With transition-state theory on RPBE//r2SCAN+rVV10, we obtain for the reaction O-SiH3* + tBuOH → O-SiH2(OtBu)* + H2 (co-reactant's ligand exchange; following O-H* + SiH3(NiPr2) → O-SiH3* + HNiPr2; the grafted Si is bonded to one O of the surface) on α-cristobalite SiO2(101) with 4.9 single silanols per nm² (1.63 nm² cell) (remark: r2SCAN+rVV10 missed its lab check on barriers; a higher saddle may lie on the way) a log10 surface reaction rate constant (s⁻¹, from the adsorbed state, 100 °C) of -11.9, a log10 surface reaction rate constant (s⁻¹, from the adsorbed state, 200 °C) of -7.1, a log10 surface reaction rate constant (s⁻¹, from the adsorbed state, 300 °C) of -4.0 and a log10 surface reaction rate constant (s⁻¹, from the adsorbed state, 400 °C) of -1.7. With transition-state theory on ωB97M-V//r2SCAN+rVV10, we obtain for the etch step (*Ge)GeF3 → *GeF + GeF2(g) (GeF2 leaving; once the site has reacted with 2 F2) on Si0.5Ge0.5(100)-(2×1) slab with every dimer atom bonded to a single F (surface unit cell of 1.22 nm²) (remark: r2SCAN+rVV10 missed its lab check on barriers; one random arrangement of the alloy; other bonds change too; the products lie above the transition state) a log10 of the first-order rate constant k (s⁻¹) for crossing the barrier at 25 °C of -8.3, a log10 of the first-order rate constant k (s⁻¹) for crossing the barrier at 250 °C of 1.1 and a log10 of the first-order rate constant k (s⁻¹) for crossing the barrier at 600 °C of 6.1. With transition-state theory on rev-vdW-DF2//r2SCAN+rVV10, we obtain for the reaction N-H* + Al(OMe)3 → N-Al(OMe)2* + MeOH (first ligand exchange) on β-Si3N4(0001) terminated with 6.0 NH2 and 6.0 NH groups per nm² (1.50 nm² surface cell) (remark: r2SCAN+rVV10 missed its lab check on barriers; a higher saddle may lie on the way; a lower path may exist) a log10 surface reaction rate constant (s⁻¹, from the adsorbed state, 100 °C) of -7.3, a log10 surface reaction rate constant (s⁻¹, from the adsorbed state, 200 °C) of -3.4, a log10 surface reaction rate constant (s⁻¹, from the adsorbed state, 300 °C) of -0.9 and a log10 surface reaction rate constant (s⁻¹, from the adsorbed state, 400 °C) of 0.9. Calculations on the reaction GeH3Cl(g) → GeH3* + Cl* (dissociative adsorption) at neighbouring atoms of two dimers in one row (bare Si and bare Si) on otherwise H-covered Si(001) with a (2×1) reconstruction (surface cell area 2.36 nm²) with transition-state theory on HSE06-D3(BJ)//r2SCAN+rVV10 (remark: r2SCAN+rVV10 missed its lab check on barriers) yield a log10 k_ads→TS (k in s⁻¹) at 1000 °C of 12.0.